Computed values

Compound & Space group & System & Functional & Remark & Enthalpy of formation [eV/atom] & expt. \\
\hline
MgGeO3 & P4mm & - & rev-vdW-DF2 & - & -2.05 & MgGeO3 (phase not stated): formation enthalpy -1208.3 kJ/mol, or -2.5046 eV/atom (298 K) \\
La6GaPb2 & Amm2 & - & HSE06 & - & -0.58 & - \\
ordered FrBr0.2Cl0.2I0.6 & P1 & ordered P1 structure with 40% unlike-atom pairs & PET-MAD-S 1.6 (machine-learned potential) & - & -1.88 & - \\
AgRbK2Cl4 & P2/m & - & r2SCAN & - & -1.77 & - \\
XeN2O4F2 & P-1 & - & HSE06+D3(BJ) & - & -0.27 & - \\
ordered MnGa0.2Al0.8 & P4/mmm & - & LDA & doubtful: it includes the strain energy of another functional's geometry & -0.02 & - \\
ordered InAs0.5Sb0.5 & F-43m & - & MS1 & doubtful: it includes the strain energy of another functional's geometry & -0.17 & - \\
LaAuZn2Si & Imm2 & - & mBEEF & doubtful: it includes the strain energy of another functional's geometry & -0.60 & - \\
Ta4Al3 & I4/mmm & - & PET-OMAD-S (machine-learned potential) & - & -0.09 & - \\
ordered In0.5Ga0.5Sb0.5As0.5 & Pmm2 & - & HSE06 & doubtful: it includes the strain energy of another functional's geometry & -0.29 & - \\
ordered Hg0.75Zn0.25S0.25Te0.75 & R3m & - & PET-OMat-S (machine-learned potential) & - & -0.23 & - \\
V5Pt & C2/m & - & OFR2 & - & -0.31 & - \\